r²SCAN+rVV10 run on (110) face of GaP with no preadsorbed species, etch step *GaBr2 + Br2(g) → *GaBr2-Br + Br (on 1 P), where Br is shared with Ga (Br2 splitting its Br-Br bond; once the site has reacted with 2 Br2), 1.25 nm² cell finished: length of the newly formed Ga–Br bond in the product = 2.55 angstrom